Relaxed structures from a DFT study of Sb on As's site at the Ga core of the perfect 60° dislocation in GaAs (F-43m)

They can include metastable forms and reference structures, such as a clean host or a free molecule. Learned potentials proposed many of the starting structures, and made any amorphous part.

The defect in the dipole's cell (As287Ga288Sb, charge +2), relaxed in r2SCAN:
576
Lattice="18.9511 -19.7375 -0.8986 22.6495 19.7375 0.508 0 0 16.0337" pbc="T T T"
As 24.815 -0.395 -0.244
Ga 25.266 -2.824 -0.085
As 22.987 -3.708 -0.012
Ga 18.334 -2.875 -0.012
Ga 23.189 -6.175 0.135
As 16.093 -3.75 0.078
As 20.646 -16.862 0.211
Ga 23.027 -16.028 0.206
As 23.192 -13.562 0.236
Ga 25.558 -12.772 0.25
As 25.612 -10.283 0.229
Ga 20.932 -9.454 0.22
As 20.878 -6.99 0.159
As 27.975 -6.956 0.191
Ga 16.273 -6.191 0.218
As 30.386 -3.432 0.168
Ga 16.125 -16.038 0.267
As 16.28 -13.583 0.329
Ga 18.584 -12.743 0.266
As 18.627 -10.285 0.267
Ga 27.967 -9.466 0.259
Ga 30.311 -5.997 0.275
Ga 14.077 -9.479 0.386
As 14.015 -7.056 0.388
Ga 11.645 -3.011 0.409
As 11.137 -0.639 0.383
As 11.792 -10.286 0.515
Ga 32.903 -2.744 0.482
Ga 9.479 -6.367 0.621
As 7.166 -7.049 0.728
As 9.473 -3.986 0.75
As 40.43 -0.436 0.665
As 33.509 -0.32 0.742
Ga 35.915 0.443 0.695
As 36.464 2.866 0.839
Ga 5.176 -2.853 0.88
Ga 1.198 0.44 1.048
Ga 32.154 3.98 1.011
Ga 34.454 7.047 0.963
As 5.711 -0.439 1.074
Ga 8.134 0.335 1.068
As 8.824 2.744 1.138
As 29.914 3.136 1.149
As 32.14 6.365 1.067
As 11.318 5.997 1.25
Ga 27.567 7.077 1.245
Ga 29.819 10.281 1.167
Ga 11.359 3.45 1.266
Ga 13.653 6.921 1.327
As 13.661 9.442 1.276
As 27.526 9.497 1.261
Ga 25.336 13.591 1.341
Ga 25.453 3.743 1.42
As 18.407 6.153 1.41
As 25.317 6.189 1.358
Ga 20.712 6.984 1.406
As 20.672 9.446 1.378
Ga 16.005 10.269 1.35
Ga 22.976 10.282 1.353
As 23.033 12.74 1.382
As 16.07 12.758 1.356
Ga 18.428 13.556 1.397
As 25.51 16.043 1.423
As 14.446 -0.537 1.544
As 16.253 2.836 1.463
As 23.213 2.864 1.512
Ga 18.557 3.687 1.495
As 18.63 16.021 1.459
Ga 21.001 16.863 1.466
As 21.36 -0.436 1.749
Ga 16.678 0.39 1.667
Ga 23.618 0.424 1.738
As 28.305 -0.339 1.782
As 19.515 -3.712 2.016
Ga 21.796 -2.875 1.978
Sb 26.621 -3.652 2.059
Ga 14.929 -2.921 2.063
Ga 29.098 -2.73 2.134
Ga 30.281 0.941 2.082
Ga 19.535 -16.028 2.222
Ga 22.038 -12.746 2.24
As 22.086 -10.283 2.228
Ga 24.415 -9.48 2.223
As 17.424 -7.011 2.224
As 24.379 -7.012 2.158
Ga 26.732 -6.269 2.194
Ga 19.705 -6.169 2.154
As 17.201 -16.887 2.261
As 19.709 -13.571 2.264
Ga 15.188 -12.729 2.346
As 29.124 -10.329 2.294
Ga 17.49 -9.459 2.275
As 31.486 -6.892 2.308
As 15.205 -10.294 2.376
Ga 12.875 -6.262 2.408
As 12.745 -3.85 2.394
Ga 10.645 -9.52 2.541
Ga 33.863 -6.123 2.455
As 34.025 -3.638 2.507
As 10.618 -7.122 2.6
Ga 36.457 -2.865 2.568
As 36.975 -0.433 2.687
Ga 39.353 0.417 2.677
Ga 6.079 -6.206 2.755
Ga 8.465 -3.089 2.793
Ga 32.581 0.73 2.791
As 6.164 -3.776 2.861
Ga 35.47 3.791 2.862
As 35.546 6.213 2.948
As 2.273 -0.414 3.048
As 33.181 3.087 2.984
As 9.048 -0.724 3.095
Ga 4.65 0.437 3.076
As 5.206 2.863 3.108
Ga 7.655 3.62 3.137
Ga 31.002 7.117 3.093
Ga 28.766 3.912 3.172
As 7.763 6.109 3.162
As 28.721 6.317 3.235
Ga 10.144 6.883 3.234
As 30.969 9.518 3.15
As 12.67 2.706 3.309
Ga 12.492 10.312 3.26
Ga 26.397 10.307 3.281
As 26.43 12.743 3.331
Ga 13.149 0.241 3.428
As 26.604 2.913 3.43
Ga 14.989 3.638 3.424
As 14.881 6.122 3.355
As 21.883 6.163 3.416
Ga 17.207 6.966 3.4
Ga 24.164 7.007 3.365
As 17.183 9.443 3.363
As 24.116 9.457 3.35
Ga 19.51 10.264 3.381
As 19.576 12.731 3.4
Ga 21.904 13.565 3.394
Ga 24.437 16.891 3.441
As 19.766 2.859 3.525
Ga 22.041 3.708 3.499
As 22.105 16.024 3.462
As 17.897 -0.441 3.718
Ga 20.161 0.413 3.716
Ga 27.053 0.493 3.73
As 24.812 -0.398 3.804
As 22.985 -3.707 4.032
Ga 18.334 -2.875 3.997
Ga 23.19 -6.175 4.147
As 16.093 -3.751 4.086
Ga 25.263 -2.822 4.124
As 20.646 -16.862 4.22
Ga 23.027 -16.028 4.215
As 23.192 -13.562 4.245
As 25.611 -10.284 4.239
Ga 20.932 -9.454 4.23
As 20.878 -6.99 4.168
As 27.976 -6.957 4.235
Ga 16.272 -6.192 4.227
As 30.384 -3.433 4.225
Ga 16.125 -16.038 4.277
As 16.28 -13.583 4.339
Ga 25.558 -12.772 4.261
Ga 18.584 -12.743 4.275
As 18.627 -10.286 4.276
Ga 27.966 -9.468 4.291
Ga 30.315 -6.002 4.282
Ga 14.074 -9.481 4.394
As 14.014 -7.058 4.396
Ga 11.645 -3.011 4.417
As 11.137 -0.639 4.391
As 11.79 -10.29 4.523
Ga 32.901 -2.742 4.515
Ga 9.479 -6.367 4.63
As 7.166 -7.049 4.737
As 40.43 -0.436 4.674
Ga 35.919 0.442 4.702
As 9.473 -3.986 4.758
As 33.513 -0.317 4.751
As 36.465 2.866 4.849
Ga 5.176 -2.853 4.888
Ga 32.144 3.968 5.017
Ga 34.449 7.042 4.972
As 5.711 -0.439 5.083
Ga 8.134 0.335 5.077
Ga 1.198 0.44 5.057
As 8.823 2.744 5.147
As 32.135 6.356 5.075
As 29.908 3.106 5.155
Ga 29.819 10.282 5.176
Ga 11.358 3.45 5.274
As 11.318 5.997 5.26
Ga 13.653 6.92 5.336
Ga 27.566 7.079 5.255
As 13.661 9.441 5.285
As 27.525 9.499 5.27
Ga 25.452 3.743 5.427
As 18.406 6.153 5.418
As 25.317 6.189 5.366
Ga 20.711 6.984 5.415
As 20.671 9.446 5.386
Ga 16.005 10.269 5.358
Ga 22.976 10.282 5.361
As 23.033 12.74 5.391
As 16.07 12.758 5.365
Ga 18.428 13.557 5.406
Ga 25.336 13.591 5.35
As 25.51 16.043 5.432
As 16.253 2.836 5.472
As 23.207 2.877 5.526
Ga 18.556 3.688 5.503
As 18.629 16.022 5.468
Ga 21 16.863 5.475
As 14.445 -0.537 5.553
Ga 16.677 0.39 5.675
As 21.36 -0.435 5.762
As 28.276 -0.359 5.787
Ga 23.612 0.445 5.759
As 19.5 -3.714 6.031
Ga 21.775 -2.88 5.999
As 26.602 -3.655 6.102
Ga 14.929 -2.921 6.071
Ga 28.954 -2.768 6.134
Ga 30.276 0.896 6.076
Ga 19.538 -16.024 6.23
Ga 22.044 -12.735 6.249
As 22.097 -10.269 6.236
Ga 24.43 -9.458 6.231
As 17.422 -7.013 6.233
As 24.391 -6.979 6.168
Ga 19.702 -6.17 6.162
Ga 26.718 -6.142 6.196
As 17.203 -16.885 6.27
As 19.714 -13.565 6.273
As 29.128 -10.334 6.312
Ga 17.488 -9.461 6.284
As 31.484 -6.892 6.321
Ga 15.185 -12.731 6.355
As 15.203 -10.296 6.385
Ga 12.874 -6.263 6.416
As 12.744 -3.851 6.402
Ga 10.644 -9.522 6.549
Ga 33.862 -6.126 6.465
As 34.032 -3.641 6.522
As 10.617 -7.124 6.608
Ga 36.462 -2.865 6.581
As 36.975 -0.432 6.697
Ga 39.354 0.418 6.687
Ga 6.079 -6.206 6.764
Ga 8.464 -3.089 6.801
Ga 32.578 0.728 6.798
As 6.164 -3.776 6.869
Ga 35.465 3.788 6.87
As 33.175 3.084 6.993
As 35.544 6.21 6.956
As 9.047 -0.724 7.104
As 2.274 -0.414 7.056
Ga 4.65 0.437 7.085
As 5.207 2.863 7.117
Ga 7.655 3.619 7.146
Ga 31.001 7.114 7.101
Ga 28.768 3.9 7.178
As 7.763 6.108 7.171
As 28.721 6.308 7.24
Ga 10.145 6.879 7.246
As 30.968 9.515 7.158
As 12.669 2.706 7.318
Ga 12.494 10.313 7.269
Ga 26.397 10.308 7.29
As 26.43 12.744 7.339
Ga 13.148 0.241 7.436
As 26.602 2.912 7.438
Ga 14.989 3.638 7.432
As 14.881 6.122 7.364
As 21.882 6.167 7.427
Ga 17.207 6.966 7.409
Ga 24.164 7.007 7.374
As 17.182 9.443 7.372
As 24.116 9.458 7.359
Ga 19.51 10.265 7.39
As 19.577 12.731 7.408
Ga 21.905 13.565 7.403
Ga 24.438 16.891 7.449
As 19.765 2.86 7.534
Ga 22.038 3.713 7.513
As 22.104 16.025 7.471
As 17.894 -0.44 7.728
Ga 20.158 0.414 7.724
Ga 27.046 0.495 7.739
As 24.822 -0.431 7.793
As 23.011 -3.706 8.026
Ga 18.326 -2.875 8.01
As 16.087 -3.751 8.097
Ga 25.323 -2.871 8.05
As 20.647 -16.861 8.228
Ga 23.027 -16.025 8.223
As 25.612 -10.277 8.247
Ga 20.934 -9.453 8.237
As 20.876 -6.99 8.176
As 27.963 -6.925 8.224
Ga 16.27 -6.193 8.235
Ga 23.185 -6.171 8.155
As 30.342 -3.438 8.208
Ga 16.124 -16.038 8.284
As 16.28 -13.583 8.347
As 23.193 -13.559 8.253
Ga 25.558 -12.768 8.268
Ga 18.584 -12.742 8.283
As 18.628 -10.285 8.284
Ga 27.959 -9.445 8.289
Ga 30.304 -5.996 8.291
Ga 14.073 -9.482 8.403
As 14.013 -7.059 8.405
Ga 11.643 -3.011 8.424
As 11.136 -0.639 8.399
As 11.789 -10.291 8.532
Ga 32.883 -2.743 8.512
Ga 9.479 -6.368 8.638
As 7.166 -7.05 8.745
As 40.431 -0.436 8.683
Ga 35.914 0.441 8.711
As 9.472 -3.987 8.766
As 33.505 -0.32 8.76
Ga 5.177 -2.853 8.896
As 36.462 2.865 8.857
Ga 32.142 3.967 9.027
Ga 34.448 7.041 8.98
As 5.711 -0.439 9.091
Ga 8.134 0.335 9.086
Ga 1.199 0.441 9.065
As 32.134 6.355 9.083
As 8.824 2.743 9.156
As 29.907 3.106 9.167
Ga 29.818 10.28 9.183
Ga 11.359 3.449 9.284
As 11.319 5.996 9.27
Ga 13.654 6.92 9.345
Ga 27.567 7.074 9.261
As 13.662 9.441 9.295
As 27.526 9.495 9.277
Ga 25.451 3.742 9.436
As 18.406 6.153 9.427
As 25.316 6.188 9.374
Ga 20.711 6.987 9.425
As 20.671 9.448 9.395
Ga 16.005 10.269 9.368
Ga 22.976 10.282 9.37
As 23.033 12.74 9.399
As 16.07 12.757 9.375
Ga 18.429 13.556 9.415
Ga 25.336 13.591 9.358
As 25.511 16.043 9.44
As 16.252 2.837 9.48
As 23.212 2.862 9.527
Ga 18.555 3.688 9.512
As 18.631 16.021 9.479
Ga 21.002 16.863 9.484
As 14.443 -0.537 9.561
Ga 16.674 0.391 9.684
As 21.362 -0.437 9.766
As 28.276 -0.361 9.794
Ga 23.622 0.422 9.752
As 19.511 -3.713 10.032
Ga 21.793 -2.88 9.997
As 26.608 -3.661 10.079
Ga 14.923 -2.922 10.08
Ga 28.954 -2.774 10.139
Ga 30.273 0.898 10.09
Ga 19.538 -16.024 10.238
As 22.098 -10.268 10.245
Ga 24.429 -9.455 10.24
As 17.422 -7.012 10.241
As 24.392 -6.977 10.175
Ga 19.702 -6.169 10.17
Ga 26.722 -6.142 10.203
As 17.202 -16.885 10.278
As 19.714 -13.565 10.281
Ga 22.045 -12.734 10.257
As 29.123 -10.322 10.311
Ga 17.489 -9.46 10.292
As 31.481 -6.89 10.326
Ga 15.185 -12.731 10.363
As 15.204 -10.296 10.393
Ga 12.873 -6.264 10.425
As 12.74 -3.852 10.411
Ga 33.858 -6.125 10.472
As 34.021 -3.64 10.523
Ga 10.643 -9.522 10.558
As 10.616 -7.124 10.617
Ga 36.456 -2.864 10.586
As 36.973 -0.432 10.704
Ga 39.353 0.418 10.694
Ga 6.079 -6.206 10.772
Ga 8.465 -3.09 10.81
Ga 32.575 0.727 10.809
As 6.164 -3.776 10.877
Ga 35.465 3.788 10.879
As 33.175 3.083 11.002
As 35.544 6.21 10.964
As 9.048 -0.725 11.112
As 2.274 -0.413 11.065
Ga 4.651 0.438 11.093
As 5.207 2.864 11.125
Ga 31.001 7.115 11.11
Ga 7.655 3.621 11.154
Ga 28.768 3.902 11.188
As 7.763 6.111 11.178
As 28.721 6.31 11.249
As 30.968 9.516 11.167
As 12.67 2.705 11.326
Ga 10.143 6.887 11.251
Ga 12.492 10.316 11.277
Ga 26.397 10.307 11.296
As 26.431 12.743 11.347
Ga 13.148 0.241 11.446
As 26.602 2.913 11.446
Ga 14.989 3.638 11.441
As 14.881 6.122 11.373
As 21.883 6.164 11.432
Ga 17.208 6.966 11.417
Ga 24.165 7.007 11.382
As 17.184 9.443 11.38
As 24.116 9.457 11.367
Ga 19.511 10.265 11.399
As 19.578 12.731 11.417
Ga 21.906 13.565 11.411
As 19.766 2.859 11.54
Ga 22.041 3.709 11.512
As 22.108 16.024 11.479
Ga 24.44 16.891 11.458
As 17.895 -0.44 11.733
Ga 20.159 0.413 11.729
Ga 27.046 0.496 11.744
As 24.822 -0.431 11.796
As 23.011 -3.706 12.03
Ga 18.326 -2.875 12.009
Ga 25.323 -2.872 12.022
As 16.087 -3.751 12.101
As 20.647 -16.861 12.236
Ga 23.027 -16.025 12.231
Ga 20.934 -9.453 12.246
As 20.876 -6.99 12.184
As 27.963 -6.924 12.233
Ga 16.27 -6.192 12.243
Ga 23.185 -6.171 12.161
As 30.342 -3.439 12.215
Ga 16.124 -16.038 12.292
As 23.193 -13.559 12.262
Ga 25.558 -12.768 12.276
Ga 18.584 -12.742 12.291
As 18.629 -10.285 12.292
As 25.612 -10.277 12.255
Ga 27.959 -9.445 12.295
Ga 30.305 -5.996 12.299
As 16.28 -13.583 12.355
Ga 14.074 -9.481 12.411
As 14.013 -7.058 12.413
Ga 11.644 -3.011 12.435
As 11.136 -0.639 12.408
As 11.789 -10.29 12.54
Ga 32.885 -2.742 12.521
Ga 9.479 -6.367 12.647
As 40.43 -0.435 12.691
Ga 35.915 0.441 12.719
As 7.166 -7.049 12.753
As 9.472 -3.986 12.775
As 33.507 -0.32 12.769
Ga 5.176 -2.854 12.905
As 36.463 2.865 12.865
Ga 32.143 3.969 13.036
Ga 34.449 7.042 12.988
As 5.712 -0.439 13.099
Ga 8.134 0.334 13.093
Ga 1.199 0.441 13.073
As 32.135 6.357 13.092
As 8.824 2.743 13.163
As 29.907 3.108 13.176
Ga 29.819 10.282 13.192
Ga 11.359 3.448 13.29
As 11.32 5.995 13.273
Ga 27.567 7.078 13.269
As 13.662 9.442 13.301
As 27.526 9.498 13.286
Ga 25.454 3.742 13.445
As 18.407 6.153 13.435
As 25.317 6.188 13.383
Ga 13.653 6.921 13.353
Ga 20.713 6.983 13.432
As 20.672 9.445 13.404
Ga 16.005 10.269 13.374
Ga 22.976 10.281 13.378
As 23.033 12.739 13.407
As 16.071 12.757 13.38
Ga 18.429 13.556 13.422
Ga 25.336 13.59 13.367
As 25.511 16.042 13.449
As 16.253 2.836 13.488
As 23.21 2.871 13.531
Ga 18.557 3.687 13.519
As 18.633 16.021 13.482
Ga 21.003 16.864 13.489
As 14.445 -0.537 13.57
Ga 16.677 0.39 13.692
Ga 23.616 0.437 13.749
As 21.361 -0.435 13.771
As 28.277 -0.356 13.8
As 19.501 -3.714 14.034
Ga 21.777 -2.881 13.995
As 26.601 -3.657 14.055
Ga 14.929 -2.921 14.088
Ga 28.951 -2.768 14.141
Ga 30.276 0.899 14.097
Ga 19.538 -16.024 14.247
Ga 24.43 -9.459 14.249
As 17.422 -7.012 14.249
As 24.391 -6.981 14.181
Ga 19.702 -6.17 14.179
Ga 26.718 -6.143 14.211
As 17.202 -16.885 14.286
As 19.714 -13.565 14.289
Ga 22.044 -12.736 14.266
As 22.097 -10.269 14.253
As 29.129 -10.335 14.31
Ga 17.489 -9.46 14.3
As 31.484 -6.89 14.333
Ga 15.186 -12.731 14.371
As 15.204 -10.295 14.401
Ga 12.875 -6.262 14.433
As 12.745 -3.85 14.42
Ga 33.862 -6.126 14.479
As 34.038 -3.642 14.523
Ga 10.645 -9.52 14.566
As 10.618 -7.122 14.625
Ga 36.465 -2.865 14.59
As 36.974 -0.431 14.713
Ga 39.353 0.418 14.703
Ga 6.079 -6.206 14.781
Ga 8.464 -3.09 14.819
Ga 32.577 0.729 14.817
As 6.164 -3.776 14.886
Ga 35.467 3.789 14.886
As 33.176 3.086 15.01
As 35.545 6.211 14.972
As 9.048 -0.724 15.121
As 2.274 -0.414 15.072
Ga 4.65 0.437 15.101
As 5.206 2.862 15.132
Ga 31.003 7.117 15.118
Ga 7.655 3.619 15.161
Ga 28.769 3.91 15.194
As 7.763 6.108 15.185
As 30.969 9.518 15.175
As 12.67 2.706 15.334
As 28.722 6.316 15.257
Ga 10.145 6.879 15.255
Ga 12.493 10.315 15.283
Ga 26.397 10.307 15.306
Ga 14.989 3.638 15.449
As 14.881 6.122 15.381
As 21.884 6.162 15.442
Ga 17.208 6.966 15.425
Ga 24.165 7.007 15.391
As 17.183 9.443 15.388
As 24.116 9.457 15.375
Ga 19.51 10.264 15.407
As 19.577 12.73 15.424
As 26.43 12.743 15.356
Ga 21.905 13.565 15.42
Ga 13.149 0.241 15.454
As 19.767 2.859 15.549
As 26.606 2.916 15.457
Ga 22.043 3.705 15.525
As 22.105 16.024 15.487
Ga 24.438 16.891 15.466
As 17.897 -0.441 15.742
Ga 20.161 0.413 15.736
Ga 27.058 0.499 15.758
